Relaxed structures from a DFT study of a Ge vacancy near the interface of Al2O3 on Ge(001)

They can include metastable forms and reference structures, such as a clean host or a free molecule. Learned potentials proposed many of the starting structures, and made any amorphous part.

A periodic cell (Al52Ge95H4O90, charge +1, net moment 1 μB), relaxed in r2SCAN:
241
Lattice="11.3521 0 0 0 11.3521 0 0.9681 0.4424 29.8057" pbc="T T T"
O 8.541 8.759 0.095
Ge 2.092 1.959 0.53
Ge 4.417 4.231 0.485
Ge 5.06 10.549 0.481
Ge 7.515 1.414 0.72
Ge 10.617 4.854 0.764
Ge 1.093 6.529 0.824
Ge 7.485 7.452 0.839
Ge 9.898 9.717 0.887
Ge 3.368 0.299 1.914
Ge 5.994 2.929 1.941
Ge 0.335 3.024 1.964
Ge 3.099 5.731 1.994
Ge 8.873 5.854 2.117
Ge 0.274 8.477 2.086
Ge 5.886 8.795 2.059
Ge 8.79 0.053 2.256
Ge 1.782 10.111 3.262
Ge 10.325 1.528 3.431
Ge 7.364 4.405 3.376
Ge 4.487 7.253 3.375
Ge 4.654 1.577 3.518
Ge 1.785 4.299 3.52
Ge 10.214 7.241 3.632
Ge 7.371 9.998 3.647
Ge 8.828 2.964 4.797
Ge 5.957 5.843 4.803
Ge 3.094 8.677 4.84
Ge 0.407 0.112 4.861
Ge 0.338 5.772 4.915
Ge 5.942 0.117 5.002
Ge 3.18 2.898 4.96
Ge 8.868 8.645 5.073
Ge 7.444 1.549 6.278
Ge 4.593 4.396 6.254
Ge 10.232 4.363 6.252
Ge 7.37 7.195 6.307
Ge 1.688 7.281 6.336
Ge 1.796 1.442 6.402
Ge 4.431 10.07 6.386
Ge 10.397 10.061 6.405
Ge 8.87 0.137 7.707
Ge 0.305 2.955 7.668
Ge 6.003 2.972 7.677
Ge 3.154 5.8 7.657
Ge 8.819 5.767 7.683
Ge 5.95 8.642 7.692
Ge 0.522 8.741 8.052
Ge 2.951 11.297 8.095
Ge 4.576 1.523 9.064
Ge 10.277 1.552 9.094
Ge 1.729 4.38 9.095
Ge 7.416 4.365 9.076
Ge 4.531 7.228 9.064
Ge 10.239 7.197 9.075
Ge 7.404 10.056 9.096
Ge 2.908 8.758 10.163
Ge 0.53 11.38 10.217
Ge 3.155 2.928 10.5
Ge 8.809 2.939 10.528
Ge 5.994 5.817 10.472
Ge 11.639 5.786 10.528
Ge 8.816 8.61 10.503
Ge 6.003 11.5 10.525
Ge 4.414 10.037 11.716
Ge 10.346 10.106 11.715
Ge 4.603 4.368 11.83
Ge 1.719 7.315 11.838
Ge 1.725 1.457 11.892
Ge 10.225 4.335 11.916
Ge 7.367 7.204 11.934
Ge 7.438 1.539 11.989
Ge 3.184 5.799 13.168
Ge 5.814 8.657 13.206
Ge 11.579 2.836 13.327
Ge 8.804 5.742 13.34
Ge 11.622 8.742 13.271
Ge 3.183 11.413 13.345
Ge 8.975 11.437 13.291
Ge 5.972 3.008 13.357
Ge 1.766 4.323 14.518
Ge 7.327 10.075 14.52
Ge 10.198 7.294 14.634
Ge 4.489 7.182 14.692
Ge 4.684 1.433 14.77
Ge 7.494 4.258 14.849
Ge 1.684 10.085 14.826
Ge 10.323 1.416 14.959
Ge 11.751 5.86 15.798
Ge 6.582 0.502 16.036
Ge 3.01 2.765 15.977
Ge 6.287 6.062 15.951
Ge 8.553 8.572 15.97
Ge 2.773 8.306 16.104
Ge 8.384 2.322 16.151
Ge 0.666 0.321 16.525
O 7.453 7.26 16.661
O 1.488 7.023 16.803
O 1.743 1.859 17.034
H 11.044 5.139 16.96
O 9.072 9.524 17.316
O 3.502 9.154 17.418
O 3.397 3.624 17.511
O 6.114 3.243 17.558
O 5.657 5.952 17.654
O 8.756 2.489 17.917
O 11.711 10.958 18.062
Al 4.951 4.356 18.17
O 6.391 9.21 18.153
Al 1.803 3.164 18.534
Al 6.564 7.415 18.51
H 5.072 1.28 18.628
Al 1.01 6.73 18.585
Al 4.697 9.171 18.636
Al 7.108 2.557 18.843
O 1.741 5.095 18.808
O 11.415 3.054 18.971
Al 8.442 9.345 18.959
O 5.908 1.153 19.084
O 1.321 8.292 19.189
O 10.761 6.178 19.319
O 8.126 7.585 19.339
Al 11.745 9.743 19.372
Al 9.883 2.193 19.529
O 5.017 7.708 19.56
O 4.458 4.707 19.788
O 10.107 9.112 19.787
O 4.421 10.447 19.848
O 7.749 10.571 20.033
O 8.162 1.746 20.104
O 6.899 3.801 20.094
Al 11.16 4.55 20.057
O 2.539 2.973 20.162
Al 6.079 11.115 20.185
Al 2.757 4.88 20.325
Al 9.792 7.397 20.322
O 10.291 0.674 20.564
O 9.712 3.707 20.625
O 1.374 10.681 20.675
O 2.976 6.52 21.083
Al 3.103 10.489 21.082
Al 5.66 4.44 21.183
Al 8.551 0.334 21.304
O 1.076 4.901 21.265
Al 4.515 7.503 21.261
Al 8.154 3.201 21.358
Al 11.643 0.423 21.647
O 5.645 6.152 21.667
O 11.171 7.321 21.713
O 8.768 6.975 21.798
Al 2.703 2.405 21.864
Al 1.402 6.546 21.927
O 6.233 11.546 21.89
O 3.448 0.671 21.986
O 3.534 9 21.977
O 4.519 3.354 22.05
O 6.271 8.523 22.101
O 0.964 1.897 22.292
Al 7.071 6.963 22.299
O 8.597 1.768 22.434
O 7.246 4.291 22.438
O 8.497 10.383 22.671
Al 4.921 0.628 23.02
Al 10.023 7.097 23.057
Al 6.784 9.856 23.133
O 11.28 10.885 23.145
O 2.55 3.255 23.493
O 1.735 6.651 23.584
Al 3.869 9.092 23.748
Al 4.271 3.491 23.817
O 5.129 10.405 23.82
Al 0.866 2.693 24.037
O 7.392 6.474 23.98
Al 9.759 10.273 23.979
Al 8.806 1.878 24.145
Al 7.108 4.605 24.163
O 10.373 5.791 24.237
O 9.992 8.466 24.163
O 4.831 1.852 24.277
O 10.266 2.888 24.364
O 4.449 7.624 24.374
O 5.283 4.799 24.536
O 7.356 2.768 24.632
O 2.594 10.02 24.63
Al 1.048 10.912 24.558
Al 12.119 5.919 24.733
O 7.14 9.148 24.852
O 9.015 11.639 24.944
O 1.302 1.236 25.04
O 0.833 4.227 25.184
Al 9.935 4.377 25.383
Al 4.898 6.369 25.443
Al 7.642 7.494 25.394
O 11.201 10.076 25.572
O 8.16 4.722 25.71
Al 10.718 8.263 25.943
Al 5.167 1.495 26.03
O 12.022 6.987 26.141
O 6.572 0.404 26.167
Al 6.427 10.004 26.299
O 3.72 0.585 26.426
Al 7.297 3.25 26.382
O 9.047 7.664 26.423
Al 3.249 10.146 26.368
O 6.337 6.907 26.485
O 2.765 3.098 26.627
Al 2.122 1.443 26.738
O 3.774 5.887 26.721
Al 8.398 11.725 26.703
O 5.617 3.012 26.82
O 8.459 2.163 27.049
Al 0.914 3.831 26.964
O 10.445 4.025 27.047
O 2.764 8.506 26.971
O 4.883 9.614 26.97
O 1.698 10.973 27.225
Al 2.151 6.827 27.277
O 7.931 10 27.325
Al 11.269 10.585 27.433
O 9.998 0.408 27.532
O 11.954 2.162 27.505
Al 3.494 4.331 27.59
O 10.722 8.921 27.661
Al 10.146 2.271 27.791
O 1.79 5.077 27.863
Al 8.988 8.697 27.955
Al 6.398 6.838 28.293
Al 3.878 8.619 28.449
O 6.273 5.197 28.892
O 7.999 7.493 28.912
H 5.608 10.462 28.941
O 2.632 1.368 28.997
O 2.545 7.324 28.986
Al 2.133 11.054 28.999
O 5.24 7.787 29.088
H 11.006 5.005 29.199
O 11.763 10.823 29.313
O 3.98 3.773 29.367
O 9.687 2.551 29.494
O 3.29 9.929 29.463
O 7.355 0.723 29.727

A periodic cell (Al52Ge95H4O90, charge -3, net moment 1 μB), relaxed in r2SCAN:
241
Lattice="11.3521 0 0 0 11.3521 0 0.9681 0.4424 29.8057" pbc="T T T"
O 8.521 8.765 0.074
Ge 2.063 1.963 0.529
Ge 4.401 4.238 0.492
Ge 5.034 10.576 0.475
Ge 7.488 1.422 0.727
Ge 10.601 4.891 0.781
Ge 1.083 6.553 0.844
Ge 7.465 7.463 0.852
Ge 9.879 9.721 0.899
Ge 3.35 0.323 1.921
Ge 5.979 2.942 1.943
Ge 0.304 3.035 1.95
Ge 3.083 5.733 1.99
Ge 5.853 8.81 2.032
Ge 8.853 5.873 2.136
Ge 0.249 8.489 2.104
Ge 8.773 0.066 2.238
Ge 1.76 10.13 3.281
Ge 10.296 1.554 3.423
Ge 7.345 4.417 3.399
Ge 4.476 7.255 3.365
Ge 4.641 1.599 3.533
Ge 1.768 4.297 3.51
Ge 7.351 10.001 3.613
Ge 10.199 7.243 3.661
Ge 0.363 0.152 4.839
Ge 8.81 2.978 4.817
Ge 5.941 5.855 4.819
Ge 3.105 8.673 4.816
Ge 0.345 5.774 4.92
Ge 5.953 0.114 4.969
Ge 3.151 2.914 4.964
Ge 8.819 8.669 5.047
Ge 7.417 1.562 6.299
Ge 4.565 4.416 6.282
Ge 10.232 4.368 6.279
Ge 7.364 7.201 6.334
Ge 1.658 7.318 6.324
Ge 4.439 10.103 6.343
Ge 1.796 1.435 6.391
Ge 10.351 10.062 6.356
Ge 8.872 0.148 7.698
Ge 0.301 2.928 7.677
Ge 5.949 2.955 7.71
Ge 8.849 5.809 7.716
Ge 3.132 5.853 7.666
Ge 5.92 8.659 7.682
Ge 0.64 8.966 7.95
Ge 2.795 11.103 7.991
Ge 4.461 1.421 9.002
Ge 10.332 7.316 9.016
Ge 1.719 4.39 9.094
Ge 7.409 4.374 9.079
Ge 4.475 7.302 9.122
Ge 7.395 10.064 9.094
Ge 10.315 1.497 9.153
Ge 2.866 8.849 10.268
Ge 0.57 11.283 10.278
Ge 3.121 2.889 10.48
Ge 8.815 2.936 10.514
Ge 5.979 5.843 10.452
Ge 11.654 5.843 10.513
Ge 8.839 8.625 10.492
Ge 5.967 11.503 10.508
Ge 4.579 4.369 11.791
Ge 4.445 10.023 11.783
Ge 10.319 10.133 11.771
Ge 1.664 1.456 11.918
Ge 10.231 4.362 11.897
Ge 7.367 7.221 11.929
Ge 1.759 7.317 11.889
Ge 7.429 1.535 11.977
Ge 3.178 5.77 13.194
Ge 5.857 8.681 13.25
Ge 11.564 2.864 13.349
Ge 5.96 3.034 13.309
Ge 8.803 5.752 13.328
Ge 11.624 8.742 13.296
Ge 8.944 11.423 13.319
Ge 3.175 11.438 13.351
Ge 1.765 4.312 14.559
Ge 7.333 10.087 14.604
Ge 4.677 1.486 14.732
Ge 4.509 7.171 14.694
Ge 10.189 7.301 14.654
Ge 7.488 4.253 14.83
Ge 1.697 10.095 14.856
Ge 10.284 1.439 14.969
Ge 11.763 5.879 15.805
Ge 6.543 0.577 15.977
Ge 3.007 2.752 16.001
Ge 6.281 6.031 15.962
Ge 8.553 8.555 16.016
Ge 2.815 8.318 16.122
Ge 8.343 2.327 16.175
Ge 0.638 0.326 16.534
O 7.471 7.203 16.701
O 1.496 7.046 16.827
H 11.062 5.172 16.984
O 1.742 1.848 17.072
O 9.086 9.471 17.386
H 6.129 11.598 17.401
O 6.188 3.299 17.523
O 3.386 3.629 17.535
O 3.554 9.109 17.471
O 5.629 5.934 17.668
O 8.726 2.434 17.946
O 11.684 10.964 18.084
Al 4.961 4.307 18.174
O 6.451 9.145 18.174
Al 1.81 3.138 18.537
Al 6.57 7.347 18.511
Al 0.986 6.744 18.579
Al 4.764 9.175 18.677
O 1.708 5.103 18.835
Al 6.996 2.486 18.889
O 11.413 3.054 18.967
Al 8.323 9.343 18.981
O 1.26 8.299 19.223
O 5.755 1.319 19.256
O 10.743 6.189 19.332
O 8.106 7.551 19.389
Al 11.683 9.754 19.387
Al 9.858 2.208 19.499
O 5.042 7.686 19.586
O 4.449 4.694 19.793
O 10.046 9.135 19.84
O 4.444 10.4 19.912
Al 11.175 4.558 20.045
O 8.182 1.765 20.141
O 6.922 3.831 20.1
O 7.671 10.6 20.058
O 2.509 2.99 20.192
Al 6.015 11.307 20.204
Al 2.748 4.886 20.325
Al 9.763 7.408 20.323
O 10.299 0.673 20.561
O 9.732 3.718 20.633
O 1.364 10.675 20.695
O 2.983 6.521 21.099
Al 3.099 10.472 21.083
Al 5.653 4.421 21.164
Al 8.562 0.332 21.281
Al 8.168 3.207 21.347
O 1.066 4.917 21.285
Al 4.533 7.503 21.278
Al 11.639 0.425 21.652
O 5.634 6.122 21.696
O 11.166 7.336 21.726
O 8.762 6.975 21.825
Al 2.713 2.399 21.867
Al 1.399 6.562 21.923
O 3.429 0.655 22.017
O 3.505 8.985 22.007
O 6.213 11.493 21.987
O 4.529 3.341 22.068
O 6.236 8.489 22.134
O 0.966 1.892 22.315
Al 7.063 6.94 22.31
O 8.608 1.756 22.446
O 7.279 4.29 22.456
O 8.499 10.368 22.657
Al 4.883 0.595 23.069
Al 10.025 7.1 23.06
Al 6.752 9.884 23.086
O 11.269 10.895 23.161
O 2.555 3.251 23.503
O 1.718 6.663 23.588
Al 4.276 3.481 23.824
Al 3.84 9.07 23.769
O 5.09 10.377 23.876
Al 0.872 2.688 24.044
O 7.377 6.467 23.997
Al 9.74 10.27 23.966
Al 8.799 1.87 24.149
Al 7.107 4.599 24.168
O 10.363 5.789 24.244
O 9.992 8.467 24.169
O 4.813 1.842 24.304
O 10.261 2.882 24.377
O 4.416 7.599 24.395
O 7.347 2.759 24.636
O 5.282 4.785 24.556
O 2.568 10.017 24.645
Al 1.031 10.921 24.577
Al 12.109 5.92 24.734
O 7.138 9.154 24.834
O 9.007 11.63 24.948
O 1.3 1.242 25.065
O 0.833 4.228 25.182
Al 9.924 4.373 25.381
Al 7.63 7.508 25.392
Al 4.892 6.356 25.46
O 11.191 10.077 25.587
O 8.154 4.711 25.716
Al 10.704 8.269 25.946
Al 5.163 1.487 26.05
O 12.007 6.99 26.14
O 6.567 0.399 26.169
Al 6.416 9.998 26.278
O 3.713 0.586 26.445
Al 7.294 3.238 26.383
O 9.036 7.667 26.422
Al 3.237 10.149 26.375
O 6.332 6.906 26.483
O 2.75 3.105 26.651
O 3.76 5.885 26.733
Al 8.392 11.712 26.709
Al 2.121 1.446 26.788
O 5.626 2.994 26.832
O 4.872 9.605 26.942
O 8.463 2.152 27.032
Al 0.896 3.832 26.965
O 10.434 4.029 27.041
O 2.748 8.506 26.966
O 1.688 10.971 27.229
Al 2.13 6.835 27.286
O 7.922 9.989 27.313
O 11.935 2.168 27.515
Al 11.263 10.576 27.453
O 9.99 11.752 27.539
Al 3.457 4.348 27.622
O 10.716 8.91 27.663
Al 10.13 2.27 27.803
O 1.757 5.091 27.854
Al 8.98 8.694 27.976
Al 6.398 6.831 28.295
Al 3.863 8.607 28.446
O 6.247 5.192 28.876
O 7.994 7.479 28.907
H 5.572 10.515 28.928
O 2.622 1.366 28.97
O 2.535 7.324 28.985
Al 2.124 11.051 29.011
O 5.237 7.793 29.064
H 11.002 5.074 29.204
O 11.758 10.811 29.309
O 3.952 3.782 29.354
O 3.289 9.927 29.439
O 9.653 2.566 29.482
O 7.332 0.746 29.694

A periodic cell (Al52Ge95H4O90, charge -2), relaxed in r2SCAN:
241
Lattice="11.3521 0 0 0 11.3521 0 0.9681 0.4424 29.8057" pbc="T T T"
O 8.52 8.74 0.07
Ge 2.053 1.953 0.526
Ge 4.393 4.233 0.49
Ge 5.023 10.571 0.452
Ge 7.47 1.425 0.701
Ge 10.596 4.887 0.773
Ge 1.078 6.551 0.838
Ge 7.457 7.445 0.847
Ge 9.871 9.706 0.892
Ge 3.346 0.319 1.911
Ge 5.972 2.942 1.936
Ge 0.3 3.035 1.947
Ge 3.077 5.736 1.986
Ge 5.845 8.808 2.014
Ge 8.847 5.864 2.131
Ge 0.24 8.484 2.103
Ge 8.765 0.07 2.212
Ge 1.751 10.132 3.267
Ge 10.282 1.556 3.411
Ge 7.335 4.416 3.392
Ge 4.468 7.262 3.356
Ge 4.632 1.604 3.521
Ge 1.761 4.302 3.502
Ge 7.34 10.011 3.592
Ge 10.184 7.241 3.654
Ge 0.357 0.156 4.828
Ge 8.802 2.983 4.812
Ge 5.934 5.864 4.811
Ge 3.093 8.683 4.808
Ge 0.332 5.773 4.91
Ge 5.947 0.124 4.957
Ge 3.15 2.927 4.954
Ge 8.807 8.678 5.034
Ge 7.409 1.57 6.289
Ge 4.564 4.427 6.278
Ge 10.217 4.378 6.274
Ge 7.35 7.215 6.324
Ge 1.64 7.323 6.303
Ge 4.426 10.121 6.326
Ge 10.344 10.066 6.342
Ge 1.791 1.45 6.369
Ge 8.864 0.15 7.69
Ge 0.301 2.942 7.668
Ge 5.945 2.963 7.712
Ge 8.84 5.83 7.715
Ge 3.113 5.865 7.655
Ge 5.908 8.685 7.677
Ge 0.63 8.964 7.939
Ge 2.786 11.128 7.982
Ge 4.447 1.439 8.998
Ge 10.32 7.339 9.017
Ge 10.322 1.495 9.125
Ge 1.706 4.408 9.088
Ge 7.409 4.386 9.066
Ge 4.44 7.339 9.094
Ge 7.383 10.084 9.092
Ge 2.858 8.868 10.341
Ge 5.955 5.862 10.443
Ge 0.546 11.308 10.361
Ge 5.959 0.175 10.506
Ge 3.102 2.909 10.475
Ge 8.827 2.951 10.527
Ge 11.641 5.858 10.51
Ge 8.829 8.658 10.496
Ge 4.552 4.396 11.776
Ge 4.448 10.058 11.801
Ge 10.288 10.159 11.815
Ge 1.661 1.492 11.945
Ge 10.262 4.361 11.912
Ge 7.352 7.239 11.902
Ge 1.722 7.327 11.909
Ge 7.426 1.554 11.972
Ge 3.172 5.788 13.21
Ge 5.935 3.055 13.283
Ge 8.815 5.787 13.293
Ge 5.849 8.672 13.257
Ge 11.607 8.766 13.325
Ge 11.546 2.868 13.429
Ge 3.149 11.452 13.365
Ge 8.96 11.523 13.378
Ge 1.803 4.319 14.605
Ge 7.348 10.095 14.556
Ge 4.653 1.502 14.705
Ge 4.47 7.207 14.717
Ge 10.18 7.309 14.661
Ge 7.456 4.328 14.75
Ge 1.645 10.158 14.881
Ge 10.137 1.622 15.112
Ge 11.758 5.885 15.802
Ge 6.456 0.499 15.947
Ge 6.253 6.059 15.968
Ge 8.547 8.584 16.004
Ge 3.108 2.802 16.083
Ge 2.778 8.367 16.13
Ge 7.955 2.466 16.349
Ge 0.578 0.424 16.551
O 7.44 7.255 16.674
O 1.484 7.064 16.818
H 11.049 5.187 16.98
O 1.775 1.908 17.087
H 5.965 11.492 17.337
O 6.382 3.134 17.379
O 9.088 9.497 17.371
O 3.573 9.11 17.471
O 3.582 3.55 17.642
O 5.77 5.845 17.71
O 8.711 2.312 18.056
O 11.712 10.996 18.085
O 6.473 9.161 18.209
Al 5.249 4.218 18.379
Al 6.6 7.344 18.517
Al 1.85 3.133 18.553
Al 0.984 6.753 18.564
Al 4.777 9.171 18.682
O 1.679 5.083 18.81
Al 7.05 2.406 18.964
O 11.417 3.047 18.98
Al 8.338 9.366 18.974
O 5.77 1.284 19.238
O 1.263 8.309 19.206
O 10.745 6.2 19.324
O 8.133 7.569 19.384
Al 11.695 9.771 19.372
Al 9.869 2.21 19.521
O 5.057 7.67 19.57
O 6.618 3.949 19.732
O 4.368 4.764 19.823
O 10.058 9.158 19.828
O 4.452 10.386 19.927
Al 11.205 4.571 20.018
O 7.707 10.649 20.047
O 2.493 3.001 20.219
Al 6.022 11.285 20.213
O 8.108 1.877 20.341
Al 2.708 4.916 20.323
Al 9.78 7.428 20.314
O 10.264 0.689 20.555
O 9.769 3.733 20.672
O 1.357 10.688 20.697
Al 5.623 4.417 21.126
O 2.959 6.561 21.085
Al 3.094 10.466 21.087
O 1.058 4.956 21.281
Al 4.526 7.487 21.257
Al 8.547 11.66 21.344
Al 8.403 3.115 21.592
Al 11.619 0.433 21.652
O 5.651 6.115 21.698
O 11.166 7.374 21.716
O 8.774 6.964 21.808
Al 2.724 2.384 21.867
Al 1.394 6.606 21.917
O 3.446 0.645 22.016
O 3.509 8.98 22.005
O 6.263 11.511 21.993
O 4.573 3.288 22.062
O 6.247 8.504 22.108
O 0.967 1.888 22.324
O 7.266 4.209 22.338
Al 7.073 6.968 22.276
O 8.809 1.667 22.571
O 8.503 10.33 22.675
Al 10.035 7.095 23.048
Al 4.906 0.591 23.061
Al 6.761 9.86 23.109
O 11.271 10.885 23.159
O 2.578 3.244 23.495
O 1.713 6.697 23.582
Al 4.3 3.449 23.812
Al 3.847 9.056 23.764
O 7.397 6.433 23.948
O 5.106 10.366 23.862
Al 9.759 10.241 23.976
Al 0.9 2.684 24.054
Al 7.111 4.578 24.096
O 10.38 5.774 24.221
O 9.998 8.445 24.174
O 4.827 1.816 24.315
Al 8.861 1.826 24.285
O 10.292 2.884 24.425
O 4.433 7.583 24.382
O 5.304 4.765 24.523
O 7.369 2.755 24.569
O 2.581 10.008 24.642
Al 1.042 10.91 24.571
Al 12.127 5.917 24.722
O 7.136 9.108 24.835
O 9.021 11.558 24.994
O 1.318 1.229 25.063
O 0.871 4.231 25.18
Al 9.933 4.391 25.387
Al 4.895 6.332 25.444
Al 7.643 7.456 25.375
O 11.205 10.059 25.584
O 8.155 4.705 25.668
Al 10.711 8.249 25.944
Al 5.172 1.455 26.06
O 12.01 6.972 26.137
O 6.577 11.716 26.178
Al 7.302 3.232 26.328
Al 6.42 9.958 26.278
O 9.043 7.628 26.414
Al 3.236 10.135 26.374
O 3.717 0.569 26.46
O 6.34 6.867 26.466
O 2.757 3.093 26.669
O 3.758 5.869 26.717
Al 8.391 11.663 26.738
Al 2.124 1.434 26.792
O 5.659 2.963 26.814
O 8.511 2.135 26.903
O 4.871 9.58 26.934
Al 0.901 3.831 26.961
O 10.442 4.049 27.043
O 2.742 8.496 26.964
O 1.686 10.961 27.229
Al 2.128 6.827 27.282
O 7.917 9.946 27.323
O 11.924 2.161 27.491
Al 11.261 10.56 27.455
Al 3.446 4.349 27.633
O 9.979 11.731 27.579
O 10.714 8.892 27.657
Al 10.13 2.266 27.776
O 1.757 5.086 27.863
Al 8.984 8.654 27.971
Al 6.399 6.808 28.282
Al 3.869 8.594 28.438
O 6.229 5.172 28.864
O 7.998 7.443 28.904
H 5.559 10.518 28.902
O 2.602 1.356 28.973
O 2.544 7.313 28.982
O 5.247 7.78 29.049
Al 2.126 11.034 29.009
H 10.992 5.065 29.199
O 11.762 10.783 29.309
O 9.591 2.593 29.428
O 3.947 3.771 29.359
O 3.299 9.916 29.434
O 7.318 0.746 29.667
